DFT results

r2SCAN meta-GGA run on Sc4AsSe3 in I4/mmm finished: heat of formation = -1.79 eV/atom
r2SCAN meta-GGA run on Ir3Zn5 in Cmmm finished: theoretical E_gap = 0.00 eV
revTPSS run on Ni3N (nickel nitride) in P6322 finished: theoretical E_gap = 0.00 eV
r2SCAN meta-GGA run on Lu2Ni2Pb in Cmmm finished: magnetic moment = 0.00 μ_B/atom